Relaxed structures from a DFT study of an O vacancy near the interface of amorphous HfO2 on monolayer WSe2

They can include metastable forms and reference structures, such as a clean host or a free molecule. Learned potentials proposed many of the starting structures, and made any amorphous part.

A periodic cell (H8Hf50O103Se32W16, charge +2), relaxed in r2SCAN+rVV10:
209
Lattice="13.1978 0 0 0 11.4296 0 0 0 20.1295" pbc="T T T"
Se 8.655 0.666 1.636
Se 6.971 3.497 1.648
Se 10.298 3.491 1.635
Se 5.298 6.367 1.635
Se 8.631 6.378 1.61
Se 11.947 6.359 1.623
Se 0.388 9.233 1.645
Se 10.305 9.239 1.627
Se 7.007 9.26 1.622
Se 2.028 0.655 1.696
Se 5.32 0.676 1.696
Se 11.95 0.655 1.651
Se 0.394 3.491 1.659
Se 3.659 3.478 1.696
Se 2.023 6.37 1.654
Se 3.651 9.278 1.667
W 8.64 2.563 3.316
W 11.928 2.553 3.324
W 0.365 5.41 3.308
W 3.656 5.406 3.316
W 6.983 5.416 3.283
W 10.291 5.411 3.276
W 2.03 8.281 3.322
W 5.33 8.313 3.269
W 8.646 8.288 3.281
W 11.936 8.262 3.298
W 0.379 11.124 3.345
W 7.017 11.146 3.312
W 10.298 11.135 3.311
W 2.022 2.547 3.374
W 5.335 2.582 3.351
W 3.673 11.138 3.369
Se 5.326 6.401 4.891
Se 8.641 6.37 4.923
Se 2.015 0.636 5.034
Se 5.388 0.671 5.021
Se 8.662 0.66 4.982
Se 11.925 0.656 4.999
Se 0.35 3.529 4.998
Se 3.677 3.527 5.032
Se 6.999 3.528 5.003
Se 10.281 3.533 4.971
Se 1.995 6.369 4.963
Se 11.915 6.365 4.974
Se 0.371 9.207 4.992
Se 3.693 9.208 4.992
Se 6.995 9.223 4.952
Se 10.29 9.219 4.969
H 5.922 6.657 6.994
H 2.826 5.776 7.175
H 8.495 7.06 7.282
H 0.387 0.42 7.522
O 1.036 2.137 7.718
O 3.565 6.168 7.664
O 0.119 10.933 7.705
Hf 6.123 1.446 7.834
O 11.082 2.448 7.785
O 6.205 6.266 7.84
O 8.394 7.752 7.952
O 4.104 1.01 8.195
O 2.806 9.459 8.156
O 8.055 1.248 8.323
O 13.154 5.077 8.46
O 1.051 7.707 8.506
Hf 12.758 3.201 8.562
Hf 4.931 4.911 8.796
O 11.952 8.673 8.873
O 6.091 11.168 8.853
Hf 2.464 1.924 9.037
O 5.979 3.064 8.991
O 10.696 6.423 8.954
O 3.214 3.876 9.102
Hf 2.984 7.622 9.086
Hf 0.636 9.695 9.075
O 5.063 8.636 9.232
Hf 4.089 10.526 9.234
Hf 10.012 1.997 9.322
Hf 10.016 8.295 9.258
Hf 6.843 7.511 9.445
O 8.828 3.724 9.466
Hf 12.733 6.727 9.507
O 9.924 11.126 9.688
O 2.141 0.027 9.77
O 8.109 9.188 9.813
Hf 7.897 11.219 9.856
O 4.271 6.264 10.11
O 0.854 2.883 10.196
O 6.508 5.395 10.171
O 11.739 1.297 10.313
O 11.33 3.625 10.254
Hf 9.937 5.183 10.49
O 1.779 6.25 10.553
O 8.777 7.01 10.643
O 2.264 9.059 10.586
Hf 7.288 3.369 10.82
O 13.075 10.557 10.901
O 8.463 1.468 10.963
Hf 2.29 4.317 11.015
O 3.246 2.207 11.051
O 13.153 7.981 11.156
O 10.496 8.935 11.186
O 11.556 6.064 11.334
O 4.297 10.791 11.289
Hf 11.178 11.053 11.376
O 6.404 7.844 11.523
O 7.077 10.494 11.624
Hf 12.615 2.604 11.79
Hf 1.718 10.978 11.802
Hf 5.266 6.077 11.915
O 6.282 1.855 11.955
O 8.767 4.324 11.952
Hf 8.451 8.715 12.041
Hf 1.744 7.716 12.109
O 3.728 4.778 12.307
Hf 4.396 1.308 12.364
O 0.834 4.234 12.355
O 3.848 7.828 12.399
O 6.277 4.365 12.454
O 0.786 1.244 12.603
Hf 11.698 7.637 12.625
Hf 5.281 9.386 12.555
O 11.28 1.197 12.767
O 9.362 10.656 12.826
Hf 7.652 0.522 13.046
O 1.378 9.479 13.135
O 2.964 0.173 13.305
O 11.75 3.693 13.295
O 9.732 8.032 13.469
O 0.442 7.062 13.556
O 11.897 9.528 13.604
O 5.624 11.356 13.556
O 8.535 2.252 13.689
O 7.13 8.937 13.653
Hf 7.832 4.223 13.828
O 3.691 2.509 13.905
O 7.961 6.223 14.025
O 5.24 6.31 14.027
Hf 13.195 5.039 14.12
O 11.426 6.18 14.108
Hf 10.509 2.399 14.235
Hf 1.882 1.536 14.432
Hf 4.283 4.369 14.407
O 2.691 5.613 14.567
O 4.785 9.026 14.574
O 0.676 3.118 14.802
Hf 10.216 10.04 14.774
O 6.254 3.868 15.015
Hf 0.334 9.418 15.019
O 7.716 11.334 15.032
O 9.576 4.249 15.066
Hf 9.732 6.476 15.12
Hf 6.635 7.549 15.061
O 10.177 0.667 15.29
Hf 3.482 7.305 15.256
O 1.236 11.24 15.4
Hf 5.64 10.748 15.502
O 2.028 8.588 15.77
O 10.184 8.334 15.897
O 11.935 10.34 15.957
O 11.495 2.603 16.069
O 13.138 5.189 16.132
O 2.31 2.078 16.43
O 7.951 6.847 16.391
O 5.188 7.116 16.38
O 4.237 3.991 16.48
O 6.676 9.351 16.543
O 6.089 1.13 16.577
O 8.147 2.847 16.828
O 12.857 8.027 16.843
O 4.028 11.068 16.767
Hf 8.323 0.763 16.875
Hf 0.241 3.216 16.875
Hf 6.218 3.392 17.021
O 10.188 5.812 17.05
Hf 11.405 0.571 17.117
O 2.948 6.593 17.073
O 9.624 10.571 17.099
Hf 10.093 3.712 17.243
Hf 1.96 0.148 17.377
O 0.096 1.187 17.558
Hf 1.672 8.011 17.838
Hf 10.816 8.879 17.768
Hf 12.372 6.112 17.905
O 9.968 1.666 17.969
Hf 3.228 3.117 18.045
O 6.46 5.138 17.991
O 11.903 4.083 18.148
Hf 4.742 6.477 18.21
O 1.436 3.776 18.328
Hf 8.175 6.424 18.282
O 1.397 9.961 18.298
Hf 5.098 0.496 18.367
O 7.327 0.041 18.48
Hf 7.084 9.425 18.504
O 5.25 2.57 18.605
O 8.865 8.362 18.566
O 11.746 10.528 18.664
O 3.129 1.131 18.751
O 9.011 4.571 18.915
O 0.794 6.619 18.885
O 11.238 7.37 18.923
O 6.462 7.487 18.885
O 3.605 8.075 18.937
H 12.688 10.412 18.892
O 3.661 4.95 19.138
H 4.102 8.906 19.167
O 5.279 10.102 19.153
H 2.743 5.266 19.258
H 8.495 3.985 19.485

A periodic cell (H8Hf50O103Se32W16), relaxed in r2SCAN+rVV10:
209
Lattice="13.1978 0 0 0 11.4296 0 0 0 20.1295" pbc="T T T"
Se 1.893 0.582 1.64
Se 5.211 0.61 1.612
Se 8.534 0.597 1.612
Se 11.825 0.588 1.626
Se 0.266 3.421 1.633
Se 6.86 3.418 1.6
Se 10.179 3.417 1.62
Se 1.905 6.286 1.625
Se 5.189 6.292 1.59
Se 8.524 6.31 1.58
Se 11.829 6.28 1.607
Se 0.264 9.154 1.614
Se 3.53 9.191 1.615
Se 6.9 9.19 1.591
Se 10.193 9.169 1.602
Se 3.543 3.399 1.652
W 6.87 5.337 3.232
W 5.211 8.234 3.222
W 1.902 2.469 3.326
W 5.226 2.485 3.306
W 8.512 2.494 3.291
W 11.811 2.478 3.305
W 0.254 5.334 3.289
W 3.549 5.329 3.272
W 10.171 5.338 3.259
W 1.913 8.202 3.282
W 8.534 8.217 3.253
W 11.818 8.188 3.275
W 0.257 11.049 3.305
W 3.567 11.07 3.281
W 6.871 11.084 3.272
W 10.178 11.062 3.282
Se 1.899 6.293 4.934
Se 5.217 6.319 4.851
Se 8.511 6.297 4.898
Se 10.171 9.15 4.944
Se 3.581 9.152 4.936
Se 6.865 9.155 4.912
Se 1.917 0.555 4.976
Se 5.241 0.591 4.978
Se 8.52 0.584 4.953
Se 11.809 0.576 4.975
Se 0.244 3.446 4.972
Se 3.568 3.442 4.984
Se 6.865 3.449 4.973
Se 10.156 3.454 4.953
Se 11.8 6.29 4.952
Se 0.262 9.136 4.957
H 5.867 6.83 6.964
H 2.802 5.9 7.173
H 8.555 7.146 7.26
H 0.436 0.471 7.52
O 1.094 2.159 7.744
O 3.542 6.27 7.679
O 0.171 10.98 7.696
O 11.158 2.494 7.799
O 6.182 6.424 7.787
O 8.471 7.812 7.959
Hf 6.236 1.517 8.097
O 2.869 9.495 8.213
O 4.208 1.037 8.35
O 8.229 1.285 8.346
O 0.013 5.136 8.458
O 1.074 7.781 8.52
Hf 12.826 3.253 8.574
O 6.218 10.931 8.626
Hf 4.957 5.013 8.756
O 11.993 8.726 8.914
O 6.06 3.3 9.02
O 3.263 3.887 9.049
O 10.756 6.454 8.992
Hf 2.525 1.948 9.07
Hf 0.678 9.761 9.084
Hf 2.984 7.657 9.162
Hf 4.227 10.539 9.22
Hf 10.065 2.001 9.31
Hf 10.069 8.319 9.3
O 5.032 8.545 9.342
Hf 6.903 7.586 9.432
O 8.89 3.741 9.483
Hf 12.792 6.765 9.549
O 9.952 11.184 9.746
O 2.176 0.052 9.803
Hf 7.883 11.268 9.85
O 8.181 9.223 9.871
O 6.484 5.658 10.103
O 0.934 2.956 10.21
O 4.077 6.081 10.21
O 11.812 1.34 10.317
O 11.418 3.682 10.268
Hf 9.984 5.198 10.522
O 1.679 6.314 10.572
O 2.25 9.092 10.641
O 8.841 7.037 10.681
Hf 7.338 3.278 10.784
O 13.098 10.595 10.916
O 8.512 1.498 11.042
Hf 2.403 4.412 10.973
O 3.321 2.275 11.072
O 13.149 8.037 11.219
O 10.536 8.974 11.23
O 4.391 10.818 11.273
O 11.595 6.092 11.378
Hf 11.204 11.107 11.389
O 6.441 7.9 11.558
O 7.11 10.536 11.653
Hf 12.685 2.669 11.782
Hf 1.733 10.999 11.802
Hf 5.29 6.12 11.886
O 8.858 4.284 11.969
Hf 8.484 8.762 12.051
O 6.345 1.936 12.165
Hf 1.736 7.761 12.156
O 6.377 4.449 12.327
Hf 4.448 1.327 12.366
O 0.924 4.301 12.351
O 3.784 4.762 12.369
O 3.862 7.851 12.398
O 0.829 1.283 12.612
Hf 5.319 9.412 12.563
Hf 11.706 7.667 12.659
O 11.326 1.25 12.765
O 9.407 10.683 12.863
Hf 7.691 0.55 13.081
O 1.399 9.52 13.169
O 3.007 0.187 13.287
O 11.828 3.729 13.315
O 9.748 8.049 13.5
O 0.453 7.146 13.637
O 11.918 9.555 13.648
O 5.653 11.35 13.585
O 7.168 8.967 13.686
O 8.59 2.259 13.764
Hf 7.851 4.22 13.777
O 3.725 2.504 13.935
O 7.986 6.216 14.027
O 5.261 6.312 14.021
Hf 0.073 5.071 14.12
O 11.464 6.194 14.137
Hf 10.565 2.428 14.234
Hf 1.92 1.54 14.429
Hf 4.266 4.389 14.408
O 2.67 5.655 14.556
O 4.814 9.027 14.584
O 0.742 3.146 14.809
Hf 10.234 10.053 14.794
O 6.247 3.863 14.961
Hf 6.662 7.544 15.047
Hf 0.35 9.404 15.044
O 9.605 4.271 15.07
Hf 9.756 6.478 15.119
O 7.759 11.338 15.067
O 10.244 0.68 15.291
Hf 3.509 7.328 15.25
O 1.257 11.254 15.407
Hf 5.676 10.744 15.517
O 2.086 8.628 15.785
O 10.209 8.339 15.918
O 11.959 10.327 16.009
O 11.537 2.622 16.076
O 13.184 5.199 16.139
O 2.336 2.086 16.445
O 7.974 6.852 16.389
O 5.213 7.115 16.371
O 4.243 4.021 16.491
O 6.113 1.144 16.579
O 6.701 9.343 16.558
O 8.164 2.867 16.827
O 12.918 8.027 16.819
O 4.056 11.082 16.769
Hf 8.346 0.783 16.891
Hf 0.276 3.23 16.875
Hf 6.226 3.392 16.978
Hf 11.435 0.588 17.121
O 10.21 5.829 17.062
O 2.969 6.593 17.059
O 9.643 10.595 17.109
Hf 10.116 3.732 17.232
Hf 1.985 0.152 17.376
O 0.123 1.197 17.567
Hf 1.708 8.019 17.833
Hf 10.828 8.905 17.776
Hf 12.402 6.128 17.892
O 9.993 1.688 17.968
O 6.484 5.133 17.966
Hf 3.25 3.121 18.058
O 11.927 4.105 18.143
Hf 4.765 6.464 18.194
O 1.454 3.775 18.346
Hf 8.192 6.422 18.278
O 1.426 9.967 18.304
Hf 5.12 0.506 18.378
O 7.34 0.044 18.483
Hf 7.097 9.422 18.517
O 5.273 2.585 18.582
O 8.886 8.364 18.566
O 11.748 10.556 18.688
O 3.154 1.133 18.758
O 9.031 4.574 18.905
O 0.823 6.623 18.873
O 11.288 7.404 18.916
O 6.479 7.479 18.874
O 3.642 8.075 18.906
H 12.683 10.441 18.939
O 3.675 4.956 19.134
H 4.138 8.904 19.147
O 5.286 10.095 19.131
H 2.759 5.272 19.27
H 8.522 3.983 19.476

A periodic cell (H8Hf50O103Se32W16, charge +2), relaxed in r2SCAN+rVV10:
209
Lattice="13.1978 0 0 0 11.4296 0 0 0 20.1295" pbc="T T T"
Se 6.995 3.526 1.546
Se 8.666 6.414 1.541
Se 2.039 0.655 1.636
Se 5.333 0.695 1.611
Se 8.682 0.668 1.552
Se 11.978 0.672 1.597
Se 0.406 3.529 1.591
Se 3.67 3.502 1.621
Se 10.346 3.525 1.55
Se 2.045 6.399 1.627
Se 5.309 6.391 1.574
Se 11.984 6.385 1.585
Se 0.413 9.245 1.609
Se 3.672 9.284 1.639
Se 7.019 9.273 1.577
Se 10.336 9.257 1.577
W 8.681 2.583 3.198
W 7.005 5.448 3.194
W 10.317 5.434 3.214
W 5.351 8.308 3.234
W 8.672 8.313 3.224
W 7.028 11.179 3.237
W 10.316 11.157 3.249
W 2.024 2.563 3.285
W 5.358 2.6 3.26
W 11.955 2.579 3.258
W 0.393 5.426 3.271
W 3.695 5.428 3.26
W 2.052 8.305 3.294
W 11.959 8.285 3.26
W 0.399 11.139 3.297
W 3.703 11.164 3.308
Se 7.061 3.555 4.85
Se 5.403 0.71 4.947
Se 8.672 0.701 4.9
Se 11.94 0.682 4.938
Se 0.376 3.536 4.944
Se 3.672 3.526 4.914
Se 10.292 3.545 4.891
Se 2.042 6.382 4.927
Se 5.378 6.391 4.885
Se 8.655 6.389 4.859
Se 11.932 6.379 4.926
Se 10.304 9.249 4.919
Se 7.014 9.261 4.886
Se 2.043 0.666 4.971
Se 0.39 9.231 4.958
Se 3.727 9.24 4.952
H 3.098 6.13 6.959
O 5.413 3.363 7.146
H 8.332 7.445 7.117
H 0.352 0.35 7.517
H 7.441 5.522 7.705
O 3.688 6.243 7.729
O 0.965 2.134 7.752
O 11.027 2.462 7.802
O 0.118 10.868 7.753
O 8.251 7.976 7.925
Hf 6.013 1.715 8.062
O 4.035 1.041 8.312
O 6.733 5.792 8.302
O 2.763 9.443 8.263
O 7.992 1.357 8.487
Hf 4.899 4.645 8.503
O 13.101 5.092 8.506
Hf 12.705 3.212 8.593
O 1.103 7.631 8.674
O 10.567 6.435 8.928
O 11.906 8.648 8.871
O 6.027 11.205 8.96
Hf 2.374 1.931 9.079
Hf 0.661 9.652 9.13
O 3.148 3.891 9.167
Hf 3.076 7.613 9.18
Hf 9.93 8.308 9.241
Hf 9.977 1.977 9.318
O 5.007 8.68 9.288
Hf 4.052 10.59 9.303
O 8.762 3.709 9.55
Hf 12.589 6.745 9.467
Hf 6.737 7.565 9.476
O 5.894 3.056 9.61
O 9.868 11.153 9.699
O 2.072 0.041 9.828
O 8.068 9.198 9.921
Hf 7.809 11.212 9.904
O 5.046 6.188 10.001
O 0.813 2.912 10.238
O 11.727 1.289 10.309
O 11.288 3.626 10.266
Hf 9.869 5.179 10.538
O 8.619 6.936 10.596
O 2.37 6.285 10.722
O 2.254 9.1 10.695
Hf 7.385 3.179 10.988
O 13.022 10.494 10.953
O 8.412 1.378 11.134
O 3.182 2.208 11.132
Hf 2.35 4.247 11.108
O 0.018 7.816 11.151
O 10.446 8.905 11.17
O 11.48 6.103 11.303
O 4.284 10.851 11.352
Hf 11.129 11.058 11.378
O 6.396 7.872 11.59
O 7.008 10.526 11.702
Hf 12.567 2.63 11.8
Hf 1.664 10.987 11.853
Hf 5.125 6.172 12.037
O 8.955 4.228 12.087
O 6.531 4.705 12.124
Hf 8.407 8.702 12.078
Hf 1.745 7.735 12.18
O 6.26 1.975 12.303
O 0.816 4.37 12.342
O 3.862 4.627 12.381
Hf 4.356 1.339 12.463
O 3.87 7.877 12.456
Hf 11.675 7.634 12.65
Hf 5.286 9.45 12.62
O 11.192 1.241 12.737
O 0.718 1.266 12.651
O 9.331 10.626 12.862
Hf 7.623 0.518 13.159
O 1.36 9.495 13.189
O 2.914 0.192 13.353
O 11.793 3.698 13.351
O 9.705 7.948 13.433
O 0.382 7.178 13.648
O 11.841 9.529 13.617
O 7.121 8.954 13.722
O 5.578 11.356 13.65
O 8.48 2.259 13.797
Hf 7.788 4.263 13.829
O 3.601 2.503 14.004
O 7.901 6.24 14.088
O 11.416 6.175 14.115
O 5.172 6.283 14.14
Hf 10.472 2.444 14.236
Hf 0.025 5.09 14.168
Hf 1.809 1.518 14.493
Hf 4.121 4.375 14.52
O 2.566 5.715 14.502
O 4.765 9.033 14.634
O 0.711 3.182 14.841
Hf 10.171 10.085 14.802
O 6.132 3.845 14.914
O 9.519 4.286 15.062
Hf 9.707 6.486 15.125
Hf 6.604 7.574 15.137
Hf 0.274 9.374 15.058
O 7.715 11.311 15.111
O 10.187 0.697 15.284
Hf 3.446 7.35 15.311
O 1.183 11.232 15.458
Hf 5.603 10.743 15.59
O 2.016 8.638 15.825
O 10.13 8.36 15.89
O 11.898 10.344 15.98
O 11.467 2.645 16.074
O 13.128 5.218 16.176
O 7.939 6.856 16.433
O 5.146 7.177 16.448
O 2.268 2.084 16.492
O 4.162 4.035 16.538
O 6.056 1.145 16.611
O 6.654 9.352 16.609
O 8.096 2.884 16.827
O 12.833 8.043 16.838
O 3.991 11.083 16.825
Hf 8.287 0.793 16.931
Hf 0.208 3.238 16.912
Hf 6.162 3.405 16.989
O 10.203 5.827 17.042
Hf 11.375 0.593 17.127
O 2.904 6.589 17.087
O 9.6 10.61 17.108
Hf 10.058 3.741 17.249
Hf 1.922 0.15 17.424
O 0.054 1.207 17.587
Hf 10.776 8.902 17.768
Hf 12.333 6.122 17.931
Hf 1.642 8.029 17.876
O 9.932 1.698 17.972
O 6.416 5.149 17.968
Hf 3.177 3.124 18.117
O 11.864 4.097 18.173
Hf 8.136 6.446 18.327
Hf 4.711 6.483 18.252
Hf 5.068 0.523 18.429
O 1.384 3.787 18.379
O 1.355 9.972 18.352
O 7.293 0.063 18.525
O 5.224 2.609 18.595
O 8.836 8.387 18.571
Hf 7.051 9.442 18.583
O 11.696 10.55 18.672
O 3.101 1.145 18.802
O 8.972 4.589 18.907
O 0.757 6.638 18.907
O 11.206 7.403 18.925
O 6.437 7.49 18.922
O 3.569 8.093 18.939
H 12.628 10.437 18.939
O 3.601 4.977 19.156
H 4.062 8.926 19.172
O 5.231 10.11 19.165
H 2.685 5.298 19.282
H 8.464 4.003 19.486

A periodic cell (H8Hf50O103Se32W16, charge +1, net moment 1 μB), relaxed in r2SCAN+rVV10:
209
Lattice="13.1978 0 0 0 11.4296 0 0 0 20.1295" pbc="T T T"
Se 8.575 0.634 1.635
Se 11.868 0.621 1.642
Se 6.899 3.452 1.623
Se 10.219 3.451 1.635
Se 1.949 6.323 1.645
Se 5.227 6.328 1.614
Se 8.561 6.344 1.595
Se 11.873 6.317 1.621
Se 0.308 9.191 1.632
Se 3.573 9.231 1.638
Se 6.939 9.228 1.608
Se 10.233 9.205 1.618
Se 1.94 0.619 1.668
Se 5.251 0.645 1.652
Se 3.586 3.436 1.68
Se 0.313 3.455 1.653
W 5.254 8.274 3.244
W 5.27 2.53 3.335
W 8.553 2.531 3.313
W 11.852 2.513 3.32
W 0.294 5.371 3.305
W 3.591 5.366 3.299
W 6.91 5.372 3.253
W 10.214 5.375 3.271
W 1.956 8.24 3.302
W 11.859 8.224 3.29
W 8.574 8.253 3.269
W 0.299 11.085 3.326
W 3.605 11.102 3.316
W 6.921 11.116 3.298
W 10.221 11.097 3.301
W 1.946 2.504 3.354
Se 8.556 6.331 4.911
Se 5.262 6.362 4.874
Se 6.911 9.187 4.933
Se 1.953 0.589 5.004
Se 5.299 0.633 5.015
Se 8.569 0.621 4.976
Se 11.85 0.613 4.992
Se 0.281 3.485 4.99
Se 3.61 3.481 5.014
Se 6.909 3.482 5.007
Se 10.201 3.494 4.967
Se 1.935 6.331 4.952
Se 11.839 6.327 4.967
Se 0.301 9.17 4.975
Se 3.624 9.182 4.962
Se 10.213 9.183 4.961
H 5.917 6.702 6.988
H 2.86 5.86 7.116
H 8.531 7.094 7.263
H 0.421 0.439 7.507
O 1.069 2.147 7.73
O 3.572 6.207 7.676
O 0.154 10.954 7.705
O 11.112 2.47 7.799
O 6.211 6.313 7.831
Hf 6.176 1.506 7.892
O 8.441 7.763 7.959
O 2.852 9.478 8.181
O 4.165 1.033 8.275
O 8.114 1.295 8.378
O 13.189 5.099 8.47
O 1.08 7.739 8.513
Hf 12.794 3.221 8.562
Hf 4.949 4.938 8.786
O 6.168 11.079 8.753
O 11.987 8.696 8.889
O 6.02 3.141 9.043
O 10.741 6.439 8.979
Hf 2.495 1.93 9.053
O 3.24 3.88 9.098
Hf 3.007 7.639 9.11
Hf 0.673 9.725 9.077
Hf 4.169 10.535 9.227
Hf 10.036 2.013 9.327
Hf 10.057 8.307 9.269
O 5.077 8.605 9.276
Hf 6.891 7.519 9.444
O 8.865 3.749 9.485
Hf 12.78 6.746 9.527
O 9.947 11.141 9.703
O 2.169 0.033 9.782
O 8.153 9.195 9.833
Hf 7.914 11.225 9.847
O 4.221 6.209 10.143
O 0.885 2.907 10.203
O 6.527 5.474 10.16
O 11.766 1.311 10.321
O 11.371 3.645 10.265
Hf 9.977 5.198 10.511
O 1.751 6.272 10.565
O 2.273 9.072 10.612
O 8.815 7.021 10.659
Hf 7.318 3.38 10.821
O 13.096 10.575 10.906
O 8.479 1.478 10.993
Hf 2.329 4.348 11.006
O 3.265 2.229 11.068
O 13.165 8.008 11.182
O 10.525 8.95 11.201
O 4.348 10.81 11.28
O 11.595 6.074 11.36
Hf 11.2 11.071 11.382
O 6.431 7.861 11.536
O 7.098 10.509 11.625
Hf 12.646 2.626 11.79
Hf 1.734 10.986 11.803
Hf 5.283 6.098 11.911
O 6.3 1.882 11.979
O 8.806 4.337 11.969
Hf 8.475 8.732 12.044
Hf 1.755 7.735 12.128
O 3.753 4.778 12.328
Hf 4.417 1.322 12.368
O 0.871 4.252 12.358
O 6.316 4.397 12.428
O 3.869 7.841 12.4
O 0.807 1.257 12.609
Hf 11.715 7.653 12.64
Hf 5.309 9.4 12.555
O 11.302 1.218 12.771
O 9.384 10.671 12.833
Hf 7.673 0.542 13.041
O 1.395 9.495 13.149
O 2.988 0.179 13.302
O 11.78 3.71 13.301
O 9.749 8.044 13.479
O 0.454 7.092 13.584
O 11.912 9.546 13.619
O 5.648 11.368 13.561
O 8.554 2.267 13.705
O 7.153 8.954 13.661
Hf 7.849 4.237 13.827
O 3.711 2.513 13.919
O 7.977 6.236 14.032
O 5.256 6.319 14.031
Hf 0.027 5.054 14.12
O 11.446 6.192 14.122
Hf 10.531 2.416 14.234
Hf 1.901 1.541 14.433
Hf 4.283 4.383 14.41
O 2.693 5.636 14.561
O 4.807 9.038 14.576
O 0.703 3.13 14.802
Hf 10.227 10.057 14.781
O 6.258 3.874 15.001
Hf 0.345 9.42 15.033
O 7.739 11.348 15.036
O 9.594 4.265 15.068
Hf 9.749 6.489 15.124
Hf 6.653 7.562 15.065
O 10.201 0.683 15.29
Hf 3.501 7.321 15.255
O 1.248 11.251 15.404
Hf 5.662 10.759 15.506
O 2.059 8.611 15.773
O 10.195 8.348 15.904
O 11.947 10.348 15.972
O 11.515 2.617 16.069
O 13.163 5.198 16.132
O 2.322 2.089 16.435
O 7.966 6.854 16.398
O 5.204 7.128 16.382
O 4.244 4.008 16.484
O 6.695 9.36 16.547
O 6.105 1.143 16.578
O 8.158 2.863 16.821
O 12.886 8.038 16.823
O 4.045 11.085 16.764
Hf 8.335 0.779 16.878
Hf 0.26 3.226 16.874
Hf 6.227 3.401 17.011
Hf 11.42 0.586 17.119
O 10.21 5.826 17.051
O 2.962 6.597 17.065
O 9.635 10.59 17.099
Hf 10.107 3.728 17.24
Hf 1.976 0.157 17.378
O 0.11 1.197 17.56
Hf 1.692 8.021 17.833
Hf 10.822 8.898 17.773
Hf 12.387 6.125 17.896
O 9.98 1.683 17.966
O 6.471 5.145 17.985
Hf 3.24 3.127 18.053
O 11.918 4.098 18.144
Hf 4.752 6.481 18.209
O 1.446 3.784 18.333
Hf 8.181 6.433 18.292
O 1.411 9.97 18.295
Hf 5.111 0.508 18.375
O 7.336 0.05 18.48
Hf 7.092 9.434 18.515
O 5.261 2.584 18.595
O 8.877 8.372 18.564
O 11.747 10.548 18.671
O 3.143 1.14 18.753
O 9.025 4.581 18.907
O 0.809 6.628 18.873
O 11.264 7.392 18.915
O 6.472 7.493 18.881
O 3.621 8.086 18.916
H 12.682 10.434 18.922
O 3.67 4.958 19.135
O 5.281 10.103 19.135
H 4.116 8.916 19.157
H 2.754 5.274 19.274
H 8.533 3.996 19.498
